Simulation summary

Formula; System; Theory; Result
reactant-side complex (gas-phase ligand exchange, WH3F3 + AlH3 → WH4F2 + AlH2F); S = 0; ωB97X-D3(BJ); "W-F distance (bond that the reaction breaks) 1.83 Å; W-F Mayer bond order (bond that the reaction breaks) 1.11; Al-H distance (bond that the reaction breaks) 1.72 Å; Al-H Mayer bond order (bond that the reaction breaks) 0.52; W-H distance (bond that the reaction forms) 1.94 Å; W-H Mayer bond order (bond that the reaction forms) 0.36"
the reactant complex of the gas-phase protolysis W(NH2)F5 + NH3 → W(NH2)2F4 + HF; singlet; ωB97X-D3(BJ); "W-F distance (bond that the reaction breaks) 1.92 Å; W-F Mayer bond order (bond that the reaction breaks) 0.88; H-N distance (bond that the reaction breaks) 1.01 Å; H-N Mayer bond order (bond that the reaction breaks) 0.96; W-N distance (bond that the reaction forms) 2.30 Å; W-N Mayer bond order (bond that the reaction forms) 0.49"
the gas-phase protolysis WBr2F3 + HF → WBrF4 + HBr; -; ωB97X-D3(BJ); "W-F distance (new bond in the first product) 1.89 Å; W-F Mayer bond order (new bond in the first product) 0.97; Hirshfeld charge on the W in the first product 0.80 e; H-Br distance (new bond in the second product) 1.42 Å; H-Br Mayer bond order (new bond in the second product) 0.99"